{"formula": "bare Cu(111) versus methylated amorphous SiO2 (a model of SiOCH), with 2.8 Si-CH3 and 1.4 OH per nm²", "case": "initial uptake of bis(ethylcyclopentadienyl)ruthenium after the inhibitor pyrrole (100 Pa; a full layer wherever it stays), precursor at 10 Pa", "xc": "transition-state theory on r2SCAN+rVV10 (no better than guessing on published processes)", "remark": "this method missed its lab check on sticking probabilities; first steps on ideal surfaces, not a film's selectivity; one patch of a glass that a learned potential made; the slab may have a lower form; this approach missed its lab check on selectivity; uptake on Cu(111) is rough; uptake on SiOCH may be too high", "base-10 logarithm of the uptake rate on Cu(111) relative to SiOCH at 250 °C": 5.4, "base-10 logarithm of the uptake rate on Cu(111) relative to SiOCH at 350 °C": 3.8}